Compound	Symmetry	System	Functional	Result	experiment
A15 IrTi3	-	cobalt on the titanium site, 1 of 24 replaced	r²SCAN	a-axis lattice constant 4.973 Å; ⟨d⟩ from the doped site to its 14 NNs 2.850 Å; relative change in mean atomic volume -1.347 %	-
CoO8Cl2	-	sulfur on the chlorine site in a sheet, 1 of 6 replaced	r²SCAN	a-axis lattice constant 4.804 Å; thickness between the outermost atoms 6.285 Å; ⟨d⟩ from the doped site to its 4 NNs 1.479 Å; change in the in-plane area per atom 0.131 %	-
GeSe2	#122	niobium on the germanium site, 1 of 10 replaced	r²SCAN	a-axis lattice constant 5.960 Å; c-axis lattice parameter 9.680 Å; ⟨d⟩ from the doped site to its 4 NNs 2.446 Å; relative change in mean atomic volume 1.587 %	-
ordered inverse spinel TiMg2O4	-	-	HSE06	a-axis lattice constant 5.969 Å; c-axis lattice parameter 8.389 Å	a = 5.974, c = 8.414 Å (tetragonal qandilite, low-temperature form synthesized at 773 K)
2H delafossite AlCuO2	-	iron on the copper site, 1 of 8 replaced	r²SCAN	a-axis lattice constant 2.842 Å; c-axis lattice parameter 11.33 Å; ⟨d⟩ from the doped site to its 2 NNs 1.873 Å; relative change in mean atomic volume 0.164 %	-
chalcopyrite CdGeP2	#122	beryllium on the cadmium site, 1 of 8 replaced	r²SCAN	a-axis lattice constant 5.683 Å; c-axis lattice parameter 10.82 Å; ⟨d⟩ from the doped site to its 4 NNs 2.303 Å; relative change in mean atomic volume -2.762 %	-
awaruite (FeNi3)	-	aluminum on the iron site, 1 of 8 replaced	r²SCAN	a-axis lattice constant 3.515 Å; ⟨d⟩ from the doped site to its 12 NNs 2.503 Å; relative change in mean atomic volume 0.105 %	-
SnSrK2Br6	#146	-	HSE06	a-axis lattice constant 8.051 Å; c-axis lattice parameter 20.60 Å	-